DFT results

At the r²SCAN+rVV10 level, NdSmCl3 [C2/m] shows a volume of 28 Å³ per atom.
At the r²SCAN level, LaIrAuAl5 [Imm2] shows a unscreened plasma energy of free electrons of 4.66 eV, a least unscreened plasma energy over polarisations of 4.18 eV, a lowest plasmon of 14.55 eV, a sunlight absorbed by an opaque piece of 41 %, a daylight through a 10 nm film of 20 % and a width of hyperbolic range of 0.00 eV.
At the r²SCAN level, Mg2Zn [I4/mcm] shows a bulk modulus of 51 GPa.
According to r²SCAN+rVV10, WMoSe₃S [P6̄m2, #187] has an electron density of states mass of 0.95 m_e, an effective density of conduction states at 300 K of 2.3e+19 per cm³, a distance to the next conduction band of 0.60 eV, a hole mass of 0.92 m_e, a hole density of states mass of 0.87 m_e and an effective density of valence states at 300 K of 2e+19 per cm³.